{"formula": "Cu3Au-type PdCu3", "case": "As_{Cu} center, 8.33% As", "xc": "r2SCAN", "density of states within about 0.4 eV of the Fermi level [states/eV per atom]": 0.262}